Computed values

Ba3Ti4Ta4O21 [C2/c] was studied in r2SCAN, where its electronic band gap at the r2SCAN level without SOC equals 2.73 eV.
Within r2SCAN, Br1 Ca1 S1 Tl1 [R3m, No. 160] is found to have an electronic band gap at the r2SCAN level without SOC of 2.70 eV.